Simulation summary

Calculations on a slab model of the orthorhombic Pca21 HfO₂ (110) surface (free-standing, 8 cation layers) (polar axis: c, surface substitution: O by NH, 3 per face, cell area: 36 Å²) with HSE06 on r2SCAN+rVV10 geometries (remark: not checked against measurements; sensitive to the arrangement of H) yield a change in ionisation energy from the bare film (from the bulk band edge, mean of both faces) of -0.01 eV.